Task: estimate the r²SCAN with HSE06 band edges result for a native arsenic interstitial (As(i)) in Ag2VO2(AsO4) [P-1] (under the most favorable growth conditions for the defect) (remark: further charges may be stable).
Answer: formation energy at the VBM for charge state +2 -1.14 eV

Task: estimate the r²SCAN with HSE06 band edges result for niobium on the copper site (Nb(Cu)) in CuNb13O33 [C2/m] (under the most favorable growth conditions for the defect) (remark: further charges may be stable; By its imaginary polar vibration the perfect crystal would distort at 0 K, and these numbers are for the undistorted form).
Answer: formation energy at the VBM for charge state +4 -0.79 eV, formation energy at the VBM for charge state +3 0.18 eV and formation energy at the VBM for charge state +2 1.75 eV

Q: What does r²SCAN with HSE06 band edges give for a carbon dopant on a nitrogen site (C(N)) in Y3ONS2 [C2/m] (under the most favorable growth conditions for the defect)?
A: The formation energy at the VBM for charge state +2 is 0.33 eV.

Q: What does r²SCAN+rVV10 with HSE06 band edges give for a carbon dopant on an oxygen site (C(O)) in Ta6O13(TeO3)2 [P63/m] (most favourable growth environment for this defect, position 12i, (x, y, z) = (0.06, 0.63, 0.56)) (remark: further charges may be stable)?
A: The formation energy at the VBM for charge state +4 is -3.83 eV and the formation energy at the VBM for charge state +3 is -0.88 eV.

Task: estimate the r²SCAN with HSE06 band edges result for a chlorine dopant on an oxygen site (Cl(O)) in tetragonal zircon BiVO4 [I41/amd] (under the most favorable growth conditions for the defect) (remark: further charges may be stable).
Answer: formation energy at the VBM for charge state +1 -0.51 eV

Task: estimate the r²SCAN+rVV10 with HSE06 band edges result for a niobium dopant on a vanadium site (Nb(V)) in α-V2O5 [Pmmn] (under the most favorable growth conditions for the defect).
Answer: formation energy at the VBM for charge state 0 0.72 eV

Task: estimate the r²SCAN with HSE06 band edges result for interstitial O in SrGeTeO6 [P312] (in the growth that favours it most).
Answer: formation energy at the VBM for charge state +3 -0.51 eV and formation energy at the VBM for charge state +1 0.99 eV

Task: estimate the r²SCAN with HSE06 band edges result for W on Nb's site in Ba3MgNb2O9 [P-3m1] (in the growth that favours it most) (remark: further charges may be stable).
Answer: formation energy at the VBM for charge state +1 -3.35 eV, formation energy at the VBM for charge state 0 0.24 eV and formation energy at the VBM for charge state -1 4.64 eV